Computed values

HSE06-D3(BJ)//r2SCAN+rVV10 run on Ge(111), with one H on each top Ge atom, etch step (*Ge)3GeH + HF(g) + HF(g) → (*Ge)3GeF + HF(g) + H2(g) (HF replacing H, with a second HF as the proton's relay), 1.25 nm² cell (remark: its k-points omit Γ, so the gap may be too wide) finished: vacuum-aligned lowest unoccupied level of the product slab, free of gaseous products = -3.36 eV
HSE06-D3(BJ)//r2SCAN+rVV10 run on chlorine-terminated Si(001)-2×1 surface, reaction BH3(g) + Cl* → BH2* + HCl(g) (exchange with a surface group; the two bonds swap partners) at a surface Ge atom next to Si, in-plane supercell area of 2.36 nm² (remark: its k-points omit Γ, so the gap may be too wide) finished: vacuum-aligned lowest empty level of the slab after reaction and purge of any gaseous product = -4.34 eV
HSE06-D3(BJ)//r2SCAN+rVV10 run on a-SiO2 slab carrying 1.4 free OH per nm² of surface, etch step (*O)3Si(OH) + HF(g) → (*O)3SiF + H2O(g) (HF replacing OH), surface Si with pre-reaction bonds to O of 1.62, 1.63, 1.65 and 1.66 Å, of which the 1.62 Å one breaks, lateral cell area 1.45 nm² (remark: one patch of a glass that a learned potential made; one site of one small amorphous model; the surface is metastable, as it has a lower form) finished: vacuum-aligned lowest unoccupied level of the product slab, free of gaseous products = -2.09 eV
HSE06-D3(BJ)//r2SCAN+rVV10 run on (111)-oriented silicon with H termination (1 H per surface Si), reaction Si-H* + MgCp2 → Si-Mg(C5H5)* + CpH (ligand exchange on a hydrogen-ended surface), in-plane supercell area of 1.15 nm² (remark: its k-points omit Γ, so the gap may be too wide) finished: vacuum-aligned lowest empty level of the slab after reaction and purge of any gaseous product = -3.14 eV